Relaxed structures from a DFT study of Al(C2H5)2F adsorbed on Al/Ru-terminated RuAl(110)

They can include metastable forms and reference structures, such as a clean host or a free molecule. Learned potentials proposed many of the starting structures, and made any amorphous part.

A slab (Al33C4FH10Ru32), relaxed in rev-vdW-DF2 with the first 32 atoms held:
80
Lattice="10.3674 0 0 -3.4558 9.7744 0 0 0 25" pbc="T T F"
Ru 0.864 1.222 6
Al 3.456 1.222 6
Ru 6.048 1.222 6
Al 8.639 1.222 6
Al 0 3.665 6
Ru 2.592 3.665 6
Al 5.184 3.665 6
Ru 7.776 3.665 6
Ru -0.864 6.109 6
Al 1.728 6.109 6
Ru 4.32 6.109 6
Al 6.912 6.109 6
Al -1.728 8.553 6
Ru 0.864 8.553 6
Al 3.456 8.553 6
Ru 6.048 8.553 6
Al 0 0 8.116
Ru 2.592 0 8.116
Al 5.184 0 8.116
Ru 7.776 0 8.116
Ru -0.864 2.444 8.116
Al 1.728 2.444 8.116
Ru 4.32 2.444 8.116
Al 6.912 2.444 8.116
Al -1.728 4.887 8.116
Ru 0.864 4.887 8.116
Al 3.456 4.887 8.116
Ru 6.048 4.887 8.116
Ru -2.592 7.331 8.116
Al 0 7.331 8.116
Ru 2.592 7.331 8.116
Al 5.184 7.331 8.116
Ru 0.865 1.219 10.207
Al 3.459 1.229 10.242
Ru 6.044 1.235 10.203
Al 8.641 1.215 10.197
Al 0.005 3.678 10.227
Ru 2.598 3.652 10.199
Ru 7.775 3.66 10.213
Ru -0.874 6.112 10.22
Al 1.718 6.101 10.213
Ru 4.329 6.118 10.199
Al 6.9 6.088 10.223
Ru 6.06 8.543 10.208
Al -1.718 8.562 10.227
Ru 0.862 8.55 10.201
Al 3.46 8.558 10.209
Al 5.182 3.67 10.276
Al 3.439 4.88 12.223
Ru 2.603 0.016 12.335
Ru 7.808 0.019 12.291
Ru 9.474 2.41 12.284
Al 1.699 2.476 12.298
Al 6.869 2.461 12.317
Ru 0.848 4.927 12.348
Al 8.641 4.86 12.344
Ru 2.587 7.339 12.283
Al 5.167 7.35 12.336
Ru 7.764 7.307 12.285
Al -0.012 7.358 12.339
Al -3.422 9.757 12.336
Al 1.765 9.76 12.275
Ru 6.035 4.937 12.392
Ru 4.28 2.402 12.502
H 1.497 4.987 14.325
H 2.904 0.058 14.4
Al 4.543 3.846 14.502
H 5.278 0.959 14.675
C 4.416 1.643 14.715
F 6.124 4.364 14.949
C 3.161 0.876 15.134
H 2.276 1.518 15.227
H 1.32 3.567 15.413
C 1.704 4.596 15.373
H 4.715 2.224 15.636
C 3.19 4.697 15.697
H 3.49 5.76 15.757
H 1.067 5.221 16.019
H 3.299 0.334 16.088
H 3.365 4.285 16.709

A slab (Al33C4FH10Ru32), relaxed in rev-vdW-DF2 with the first 32 atoms held:
80
Lattice="10.3674 0 0 -3.4558 9.7744 0 0 0 25" pbc="T T F"
Ru 0.864 1.222 6
Al 3.456 1.222 6
Ru 6.048 1.222 6
Al 8.639 1.222 6
Al 0 3.665 6
Ru 2.592 3.665 6
Al 5.184 3.665 6
Ru 7.776 3.665 6
Ru -0.864 6.109 6
Al 1.728 6.109 6
Ru 4.32 6.109 6
Al 6.912 6.109 6
Al -1.728 8.553 6
Ru 0.864 8.553 6
Al 3.456 8.553 6
Ru 6.048 8.553 6
Al 0 0 8.116
Ru 2.592 0 8.116
Al 5.184 0 8.116
Ru 7.776 0 8.116
Ru -0.864 2.444 8.116
Al 1.728 2.444 8.116
Ru 4.32 2.444 8.116
Al 6.912 2.444 8.116
Al -1.728 4.887 8.116
Ru 0.864 4.887 8.116
Al 3.456 4.887 8.116
Ru 6.048 4.887 8.116
Ru -2.592 7.331 8.116
Al 0 7.331 8.116
Ru 2.592 7.331 8.116
Al 5.184 7.331 8.116
Ru 0.867 1.225 10.21
Al 3.464 1.227 10.198
Ru 6.066 1.209 10.211
Al 8.66 1.253 10.225
Ru 2.573 3.671 10.201
Al 5.179 3.657 10.213
Ru 7.771 3.658 10.211
Ru -0.845 6.103 10.203
Al 1.726 6.11 10.239
Ru 4.324 6.111 10.202
Al 6.916 6.118 10.202
Al -1.736 8.545 10.214
Al 3.44 8.533 10.223
Ru 0.861 8.554 10.209
Ru 6.028 8.563 10.209
Al -0.016 3.657 10.299
Al -1.725 4.902 12.244
Ru 2.618 0.023 12.285
Ru 7.791 0.013 12.268
Ru 4.312 2.406 12.294
Al 1.699 2.468 12.293
Al 6.887 2.464 12.339
Al 3.49 4.856 12.281
Ru 6.044 4.912 12.288
Al -0.035 7.343 12.312
Ru 2.583 7.311 12.341
Al 5.156 7.341 12.347
Ru 7.743 7.332 12.303
Al 1.756 9.748 12.341
Al -3.421 9.763 12.3
Ru 9.454 2.416 12.492
Ru 0.906 4.932 12.48
H 9.328 1.324 14.407
Al -0.337 4.046 14.434
H 2.431 7.036 14.464
H 2.604 4.495 14.661
C 1.626 4.998 14.711
H 1.524 1.373 14.956
C -0.549 2.119 15.028
C 1.799 6.442 15.183
H 0.839 6.965 15.285
F -1.262 5.022 15.463
H 1.21 4.451 15.607
C 0.706 1.523 15.684
H 9.029 2.324 15.774
H 0.5 0.537 16.135
H 2.338 6.506 16.146
H 1.101 2.172 16.481

A slab (Al33C4FH10Ru32), relaxed in rev-vdW-DF2 with the first 32 atoms held:
80
Lattice="10.3674 0 0 -3.4558 9.7744 0 0 0 25" pbc="T T F"
Ru 0.864 1.222 6
Al 3.456 1.222 6
Ru 6.048 1.222 6
Al 8.639 1.222 6
Al 0 3.665 6
Ru 2.592 3.665 6
Al 5.184 3.665 6
Ru 7.776 3.665 6
Ru -0.864 6.109 6
Al 1.728 6.109 6
Ru 4.32 6.109 6
Al 6.912 6.109 6
Al -1.728 8.553 6
Ru 0.864 8.553 6
Al 3.456 8.553 6
Ru 6.048 8.553 6
Al 0 0 8.116
Ru 2.592 0 8.116
Al 5.184 0 8.116
Ru 7.776 0 8.116
Ru -0.864 2.444 8.116
Al 1.728 2.444 8.116
Ru 4.32 2.444 8.116
Al 6.912 2.444 8.116
Al -1.728 4.887 8.116
Ru 0.864 4.887 8.116
Al 3.456 4.887 8.116
Ru 6.048 4.887 8.116
Ru -2.592 7.331 8.116
Al 0 7.331 8.116
Ru 2.592 7.331 8.116
Al 5.184 7.331 8.116
Ru 0.871 1.218 10.211
Al 3.457 1.223 10.205
Ru 6.061 1.216 10.205
Al 8.646 1.232 10.231
Al -0.01 3.643 10.162
Al 5.183 3.658 10.189
Ru 7.774 3.673 10.2
Ru -0.863 6.107 10.213
Al 1.743 6.133 10.242
Ru 4.307 6.093 10.245
Al 6.91 6.125 10.209
Al -1.736 8.547 10.203
Ru 0.861 8.549 10.208
Al 3.446 8.539 10.235
Ru 6.035 8.567 10.21
Ru 2.594 3.683 10.252
Al 5.15 0.013 12.299
Al 10.345 0.024 12.346
Al 1.777 2.407 12.341
Ru 4.37 2.443 12.273
Al 6.969 2.429 12.327
Ru -0.804 2.51 12.305
Ru 0.797 4.837 12.261
Ru 6.046 4.851 12.27
Al 8.592 4.916 12.343
Al 0.035 7.322 12.318
Al 5.217 7.304 12.304
Ru -2.579 7.36 12.306
Ru -0.879 9.75 12.292
Ru 4.322 9.767 12.321
Al 3.453 4.878 12.493
Ru 2.615 7.404 12.495
H 4.303 9.697 14.307
Al 1.76 5.957 14.357
F 3.182 4.827 14.487
C 3.299 7.718 14.648
H 4.239 7.164 14.808
H 6.081 0.018 14.985
C 3.543 9.188 14.985
H -1.015 7.263 15.202
H 2.672 7.37 15.513
H -0.023 5.035 15.923
C 0.585 5.956 15.952
H 4.027 9.306 15.974
C -0.323 7.187 16.062
H 0.251 8.128 16.087
H 1.228 5.867 16.847
H -0.948 7.163 16.97

A slab (Al33C4FH10Ru32), relaxed in rev-vdW-DF2 with the first 32 atoms held:
80
Lattice="10.3674 0 0 -3.4558 9.7744 0 0 0 25" pbc="T T F"
Ru 0.864 1.222 6
Al 3.456 1.222 6
Ru 6.048 1.222 6
Al 8.639 1.222 6
Al 0 3.665 6
Ru 2.592 3.665 6
Al 5.184 3.665 6
Ru 7.776 3.665 6
Ru -0.864 6.109 6
Al 1.728 6.109 6
Ru 4.32 6.109 6
Al 6.912 6.109 6
Al -1.728 8.553 6
Ru 0.864 8.553 6
Al 3.456 8.553 6
Ru 6.048 8.553 6
Al 0 0 8.116
Ru 2.592 0 8.116
Al 5.184 0 8.116
Ru 7.776 0 8.116
Ru -0.864 2.444 8.116
Al 1.728 2.444 8.116
Ru 4.32 2.444 8.116
Al 6.912 2.444 8.116
Al -1.728 4.887 8.116
Ru 0.864 4.887 8.116
Al 3.456 4.887 8.116
Ru 6.048 4.887 8.116
Ru -2.592 7.331 8.116
Al 0 7.331 8.116
Ru 2.592 7.331 8.116
Al 5.184 7.331 8.116
Ru 0.86 1.22 10.202
Al 3.458 1.22 10.239
Ru 6.029 1.228 10.203
Al 8.636 1.212 10.202
Al 0.005 3.674 10.213
Ru 2.611 3.659 10.201
Ru 7.78 3.673 10.211
Ru -0.883 6.122 10.211
Al 1.719 6.103 10.198
Ru 4.317 6.106 10.21
Al 6.891 6.077 10.225
Ru 6.067 8.542 10.21
Al -1.712 8.573 10.223
Ru 0.867 8.551 10.21
Al 3.464 8.56 10.214
Al 5.2 3.675 10.299
Al 6.909 2.429 12.243
Ru 2.6 0.02 12.342
Ru 9.508 2.419 12.288
Al 1.695 2.474 12.281
Al -1.702 4.867 12.338
Ru 0.873 4.924 12.295
Al 3.485 4.864 12.294
Ru 2.566 7.308 12.285
Al 5.149 7.342 12.301
Ru 7.76 7.318 12.267
Al -0.028 7.357 12.341
Al -3.428 9.764 12.347
Al 1.763 9.763 12.313
Ru 4.352 9.773 12.303
Ru 4.279 2.399 12.481
Ru 6.098 4.915 12.494
Al 5.525 3.283 14.435
H 6.232 6.005 14.4
H 2.751 0.298 14.465
C 3.56 2.333 14.712
H 2.581 2.836 14.66
C 5.747 5.209 15.026
H 3.67 5.947 14.977
C 3.385 0.889 15.184
H 4.345 0.364 15.285
F 6.447 2.304 15.464
H 3.974 2.881 15.609
C 4.5 5.809 15.694
H 6.544 5.005 15.765
H 2.848 0.826 16.147
H 4.708 6.8 16.131
H 4.12 5.166 16.505

A slab (Al33C4FH10Ru32), relaxed in rev-vdW-DF2 with the first 32 atoms held:
80
Lattice="10.3674 0 0 -3.4558 9.7744 0 0 0 25" pbc="T T F"
Ru 0.864 1.222 6
Al 3.456 1.222 6
Ru 6.048 1.222 6
Al 8.639 1.222 6
Al 0 3.665 6
Ru 2.592 3.665 6
Al 5.184 3.665 6
Ru 7.776 3.665 6
Ru -0.864 6.109 6
Al 1.728 6.109 6
Ru 4.32 6.109 6
Al 6.912 6.109 6
Al -1.728 8.553 6
Ru 0.864 8.553 6
Al 3.456 8.553 6
Ru 6.048 8.553 6
Al 0 0 8.116
Ru 2.592 0 8.116
Al 5.184 0 8.116
Ru 7.776 0 8.116
Ru -0.864 2.444 8.116
Al 1.728 2.444 8.116
Ru 4.32 2.444 8.116
Al 6.912 2.444 8.116
Al -1.728 4.887 8.116
Ru 0.864 4.887 8.116
Al 3.456 4.887 8.116
Ru 6.048 4.887 8.116
Ru -2.592 7.331 8.116
Al 0 7.331 8.116
Ru 2.592 7.331 8.116
Al 5.184 7.331 8.116
Ru 0.87 1.221 10.206
Al 3.457 1.222 10.209
Ru 6.043 1.222 10.198
Al 8.646 1.222 10.21
Al 0 3.666 10.204
Ru 2.595 3.66 10.207
Al 5.191 3.68 10.211
Ru 7.773 3.67 10.204
Ru -0.869 6.111 10.204
Al 1.73 6.104 10.21
Ru 4.333 6.113 10.237
Al -1.739 8.541 10.21
Ru 6.048 8.539 10.237
Ru 0.862 8.557 10.199
Al 3.458 8.551 10.191
Al 6.909 6.111 10.301
Al 5.145 0.028 12.339
Ru 7.724 0.004 12.276
Al 10.327 0.025 12.311
Al 1.748 2.43 12.344
Al 6.951 2.414 12.295
Ru -0.838 2.465 12.299
Ru 4.322 2.457 12.278
Ru 0.855 4.856 12.299
Al 3.421 4.916 12.314
Al 8.619 4.904 12.303
Al 0.042 7.303 12.296
Ru 2.571 7.378 12.276
Ru -0.875 9.769 12.277
Ru 6.021 4.798 12.427
Al 5.17 7.34 12.417
Ru -2.516 7.389 12.429
H 5.583 3.812 14.347
H -1.761 8.17 14.321
Al 6.649 6.299 14.418
F 5.162 7.338 14.428
C 6.106 4.494 15.081
C -2.219 7.452 15.066
H 8.061 3.489 15.157
H -0.592 5.976 15.185
H -2.762 8.162 15.718
C 7.188 3.678 15.804
H 5.264 4.752 15.751
C -1.074 6.749 15.809
H 6.81 2.694 16.128
H -0.285 7.458 16.108
H 7.558 4.203 16.697
H -1.434 6.248 16.72
